First-principles data

With r²SCAN+rVV10, we obtain for K4NaI5 (R-3m) an in-plane (ab) hole effective mass of 3.7 m_0 and a hole effective mass along c of 8.1 m_0.

With r²SCAN, we obtain for Cr2IrPt (Pmm2) a largest magnetic moment from the spin density integrated over an atomic sphere of 2.82 μB.

Calculations on Li<sub>4</sub>BaCu<sub>3</sub>F<sub>12</sub> (Im-3, No. 204) with r²SCAN+U yield a Ba 5p electron count per atom (filled states) of 5.9, a barium 5p band centre (filled states only, valence band top at zero) of -8.81 eV, a Cu 3d electron count per atom (filled states) of 9.1, a copper 3d band centre (filled states only, valence band top at zero) of -2.26 eV, a F 2p electron count per atom (filled states) of 5.8 and a fluorine 2p band centre (filled states only, valence band top at zero) of -2.16 eV.

With r²SCAN, we obtain for La<sub>2</sub>PdGa<sub>3</sub>Al<sub>4</sub> (P-4m2, No. 115) a La 5d PDOS at E<sub>F</sub> (states/eV/La atom) of 0.59, a La 4f PDOS at E<sub>F</sub> (states/eV/La atom) of 0.094, a Pd 4d PDOS at E<sub>F</sub> (states/eV/Pd atom) of 0.19, a Ga 4s PDOS at E<sub>F</sub> (states/eV/Ga atom) of 0.029, a Ga 4p PDOS at E<sub>F</sub> (states/eV/Ga atom) of 0.19 and an Al 3p PDOS at E<sub>F</sub> (states/eV/Al atom) of 0.22.

Calculations on HfAu<sub>5</sub> (C2/m, No. 12) with r²SCAN yield a Hf 5d PDOS at E<sub>F</sub> (states/eV/Hf atom) of 1.05 and an Au 5d PDOS at E<sub>F</sub> (states/eV/Au atom) of 0.10.

Calculations on Sr<sub>2</sub>CaPd<sub>8</sub>Pt (R-3m, No. 166) with r²SCAN yield an atomic volume of 19.0 A^3/atom.

Calculations on Bi<sub>6</sub>TeO<sub>12</sub> (R-3, No. 148) with r²SCAN yield a shear modulus G of 25.8 GPa, a Young's modulus of 68.9 GPa, a Poisson's ratio of 0.34, a calculated density of 8.79 g/cc, a K of 66.9 GPa and a universal anisotropy index (5G_V/G<sub>R</sub> + K<sub>V</sub>/K<sub>R</sub> − 6) of 3.9.

With r²SCAN, we obtain for Ca<sub>2</sub>Cu<sub>4</sub>SnSb<sub>3</sub> (P-4m2, No. 115) an interband contribution to ε<sub>2</sub> at 3 eV of 20 and an interband contribution to ε<sub>2</sub> at 5 eV of 6.4.

Calculations on SrIr<sub>2</sub>GaGe (P4/nmm, No. 129) with r²SCAN yield an interband contribution to ε<sub>2</sub> at 3 eV of 12 and an interband contribution to ε<sub>2</sub> at 5 eV of 5.3.

Calculations on TiTa<sub>5</sub> (P2<sub>1</sub>/m, No. 11) with r²SCAN yield an unscreened Drude plasma frequency ħω_p of 5.22 eV, a minimum principal-axis bare plasma energy ħω_p,min of 5.11 eV, a lowest-energy plasmon of 21.01 eV, a quasi-static Q<sub>LSPR</sub> (−ε<sub>1</sub>/ε<sub>2</sub>) at 633 nm of 0.79, a solar absorptivity of the opaque material of 32 % and a luminous transmittance T<sub>lum</sub> for a 10 nm thin film of 46 %.

Calculations on Zr<sub>6</sub>NbIr<sub>5</sub> (Cmmm, No. 65) with r²SCAN yield an absorption cross section per unit volume of a small sphere in water from 400 to 700 nm of 14 μm²/μm³ and an absorption cross section per unit volume of a small sphere in water from 700 to 1350 nm of 4.0 μm²/μm³.

Calculations on CaLaNi<sub>2</sub>As<sub>2</sub> (P-3m1, No. 164) with r²SCAN yield a Ca 3d PDOS at E<sub>F</sub> (states/eV/Ca atom) of 0.096, a La 5d PDOS at E<sub>F</sub> (states/eV/La atom) of 0.18, a La 4f PDOS at E<sub>F</sub> (states/eV/La atom) of 0.043, a Ni 3d PDOS at E<sub>F</sub> (states/eV/Ni atom) of 0.41, an As 4s PDOS at E<sub>F</sub> (states/eV/As atom) of 0.009 and an As 4p PDOS at E<sub>F</sub> (states/eV/As atom) of 0.22.

Calculations on LaIr<sub>2</sub>SnP (P4/nmm, No. 129) with r²SCAN yield a plasma frequency of 3.56 eV, a √⟨v_F²⟩ of 5.35 ×10⁵ m/s, a bulk resistivity × electron mean free path of 21.9 ×10⁻¹⁶ Ω m², a minimum plasma frequency of 2.41 eV, a plasma frequency along the direction where it is highest of 4.01 eV and a resistivity scaling figure of merit ρλ for the best axis of 17.5 ×10⁻¹⁶ Ω m².

Calculations on copper(I) sulfate (C2/c, No. 15) with r²SCAN yield a bulk elastic modulus of 31 GPa.

Calculations on the 119Sn Mössbauer spectrum of La<sub>2</sub>Co<sub>3</sub>Sn (R-3m, No. 166) with r²SCAN yield an isomer shift (IS) at the Sn site relative to CaSnO<sub>3</sub> or SnO<sub>2</sub> of 1.74 mm/s, a tin quadrupole splitting Δ of -1.07 mm/s, a main component V<sub>zz</sub> of the EFG tensor at Sn of 12.9 ×10²¹ V/m² and a quadrupole asymmetry parameter for tin of 0.00.

With r²SCAN, we obtain for La<sub>3</sub>CuSn<sub>2</sub> (Pnma, No. 62) an electronic DOS at the Fermi energy of 0.43 per eV per atom.

With r²SCAN, we obtain for MnCoB (Pnma, No. 62) an average QTAIM charge of Mn of 0.79 e, an average QTAIM charge of Co of -0.06 e and an average QTAIM charge of B of -0.74 e.

With r²SCAN, we obtain for Chevrel-phase Mo<sub>3</sub>Te<sub>4</sub> an unscreened Drude plasma frequency ħω_p of 0.97 eV, a minimum principal-axis bare plasma energy ħω_p,min of 0.65 eV, a solar absorptivity of the opaque material of 60 %, a luminous transmittance T<sub>lum</sub> for a 10 nm thin film of 36 % and an average interband dielectric loss factor ε″ over the 800–2500 nm band of 16.

With r²SCAN+U, we obtain for Ba<sub>2</sub>CuMgFe<sub>2</sub>F<sub>14</sub> (C2/c, No. 15) a Cu–F nearest-neighbor distance of 1.90 angstrom, a Fe–F nearest-neighbor distance of 1.91 angstrom, a Mg–F nearest-neighbor distance of 2.05 angstrom and a Ba–F nearest-neighbor distance of 2.65 angstrom.

Calculations on MgTiN2 (I41/amd) with HSE06 yield a calculated electronic band gap of 0.75 eV.

With r²SCAN, we obtain for Mg<sub>2</sub>Ag<sub>7</sub>Al<sub>2</sub> (Imm2, No. 44) an electronic DOS at the Fermi energy of 0.21 per eV per atom.

Calculations on SrMg<sub>4</sub>Ni (Pmma, No. 51) with r²SCAN yield a width of the hyperbolic region of 0.00 eV and an average interband dielectric loss factor ε″ over the 800–2500 nm band of 36.

Calculations on ZrPdAu<sub>4</sub> (C2/m, No. 12) with r²SCAN yield an absorption cross section per unit volume of a small sphere in water from 400 to 700 nm of 13 μm²/μm³ and an absorption cross section per unit volume of a small sphere in water from 700 to 1350 nm of 4.5 μm²/μm³.

Calculations on Ga<sub>3</sub>O<sub>3</sub>N (P-6, No. 174) with r²SCAN yield an atomic volume of 12.9 A^3/atom.